DFT results

compound & space group & case & theory & result \\
\hline
ScCu$_{2}$InO$_{4}$ & P2/m & -1.5% uniaxial strain along [100] & DFT-PBEsol & lattice constant a 5.579 Å; lattice constant b 3.270 Å; lattice constant c 6.018 Å; density 5.563 g/cm³; mean distance to the nearest neighbour 1.901 Å; shortest distance from O to its first shell of neighbours 1.817 Å \\
MgCdZn$_{2}$O$_{4}$ & Cm & +1% biaxial strain in the (001) plane & DFT-PBE & lattice constant a 12.39 Å; lattice constant b 3.405 Å; lattice constant c 5.800 Å; density 5.101 g/cm³; mean distance to the nearest neighbour 2.026 Å; shortest distance from Cd to its first shell of neighbours 2.176 Å \\